Simulation summary

At the transition-state theory on optB88-vdW//r2SCAN+rVV10 level, AsH3 adsorbed on methylated amorphous SiO2 (a model of SiOCH), with 2.8 Si-CH3 and 1.4 OH per nm² (1.45 nm² cell, gas at 10 Pa) (remark: not checked against measurements; one patch of a glass that a learned potential made; the slab may have a lower form) shows a lg θ_eq for molecular adsorption at 250 °C, with no reactions considered of -6.6.
At the ωB97M-V//ωB97X-D3(BJ) level, the gas-phase dissociation NbO(OMe)⁺ → Nb(OMe)⁺ + O (remark: not checked against measurements) shows an energy of dissociation at 0 K of 6.51 eV.
According to HSE06 (relaxed in HSE06), amorphous indium gallium zinc oxide (In:Ga:Zn = 4:1:1 in atomic ratio) with interstitial fluorine (fluoride site at q = -1, F–In bond lengths 2.20 and 2.26 Å, Fermi level at the CBM, referenced to ½F2) (remark: a learned potential made the glass; not checked against measurements; one site in one model; includes a lasting rearrangement of the glass) has an E_f (q = -1) of -2.87 eV.
According to DFT-HSE06, an Al–H defect pair (Al_Si–H_i) in sinoite (Si2N2O) (charge +1, spin 1/2, about C1 symmetry, nucleus: Al with 1 O at 1.68 Å and 3 N at 1.78 to 1.93 Å, part of the defect, 1.88 Å from the atom with the most spin) has a spin density integrated over the atom's Voronoi cell of -0.003 electrons, a s-orbital spin population in the atom's PAW sphere of -0.003 electrons, a p-projected spin magnetization within the atom's PAW sphere of -0.005 electrons and a d-projected spin magnetization within the atom's PAW sphere of 0.001 electrons.